Calculated properties

1. fluorite-type cobalt disilicide (Fm-3m), substitutional germanium impurity at the silicon site, 25% Ge: revPBE electronic DOS in a window of about ±0.4 eV centered on the Fermi energy 0.380 states/eV per atom
2. rock-salt indium nitride (Fm-3m), (0 0 1) facet, 7.0 Å film: revPBE (remark: doubtful) vacuum work function 4.06 eV
3. SnS2 (Fd-3m), (001) surface, 5.3 Å film: HSE06@PBE calculated smallest valence-to-conduction band gap at the same k-point 2.232 eV; vs measured: bulk SnS2 (CdI2 type (C6), P-3m1): smallest direct gap = 2.88 eV (direct transition, optical absorption)
4. Ti4NbN5 (Immm), (0 0 1) facet, 7.6 Å film: PW91 electronic DOS in a window of about ±0.2 eV centered on the Fermi energy 0.595 states/eV per atom